First-principles data

Formula  Symmetry  System  Method  Remark  Result
ordered In$_{0.25}$Ga$_{0.75}$P$_{0.75}$As$_{0.25}$  R3m, No. 160  neutral P on the Ga site (site 2 of 3), 32-atom cell  r2SCAN meta-GGA  -  mean radial displacement of the defect's first coordination shell (positive outward) -0.037 Å; greatest distance moved by any host atom 0.126 Å
Ti$_{3}$C$_{2}$As  P6$_{3}$/mmc, No. 194  neutral Ti vacancy (6-fold site), 48-atom cell  HSE06 hybrid DFT  -  D(E) averaged from about 0.4 eV below to about 0.4 eV above E$_{F}$ 0.333 states/eV per atom
(111)-oriented Cu3Au-type PtNi$_{3}$ surface  -  6.2 Å film  HSE06 hybrid DFT  doubtful  WF 4.50 eV
Co2Pt4Ni3  C2/m  -  BEEF-vdW  -  D(E) averaged from about 0.4 eV below to about 0.4 eV above E$_{F}$ 1.230 states/eV per atom; near-E$_{F}$ spin polarization -52.61 %; largest on-site spin moment 1.900 μB
(010)-oriented YNiGa surface  Pnma, No. 62  8.5 Å film  HSE12  -  D(E) averaged from about 0.2 eV below to about 0.2 eV above E$_{F}$ 0.396 states/eV per atom
BaBePH  P3m1  (11-20) surface, 9.9 Å film  r2SCAN meta-GGA  -  CBM depth below vacuum 2.08 eV
(11$\bar{2}$0)-oriented KBrF$_{6}$ surface  R$\bar{3}$m, No. 166  3.8 Å film  r2SCAN+rVV10  -  CBM depth below vacuum 4.54 eV
Zr$_{2}$MgTi$_{5}$Ru$_{4}$  I4/mmm, No. 139  middle pair  HSE06 hybrid DFT  -  D(E) averaged from about 0.4 eV below to about 0.4 eV above E$_{F}$ 0.468 states/eV per atom
Hf3Fe2In  P4/mmm  neutral Hf interstitial, 24-atom cell  DFT-LDA  -  D(E) averaged from about 0.4 eV below to about 0.4 eV above E$_{F}$ 0.751 states/eV per atom
HfSn$_{2}$S$_{3}$Se$_{3}$  -  two-dimensional (2D) nanosheet  HSE06 hybrid DFT  -  CBM depth below vacuum 5.31 eV
Ti$_{3}$Mo$_{2}$Zn  P4/mmm, No. 123  -  HSE06 hybrid DFT  doubtful: it includes the strain energy of another functional's geometry  E$_{form}$ -0.10 eV/atom
SrPdIn2Ga2  Cmc21  -  DFT (PBEsol)  -  aggregate compressional wave velocity V$_{P}$ 3.645 km s⁻¹; polycrystalline shear wave velocity 1.935 km s⁻¹; Debye characteristic temperature from elastic data 230.6 K